Calculations on Ni2 Re1 in No. 71 with DFT-r2SCAN yield an elongation of the equilibrium crystal shape of 1.001, a flatness of the equilibrium crystal shape of 1.02, a Wulff-shape surface energy Σγ_hkl A_hkl/ΣA_hkl of 2.75 J m⁻², a formation energy E_f of 5 nm NPs of 0.269 eV atom⁻¹ and a Wadell sphericity of the Wulff polyhedron of 0.93.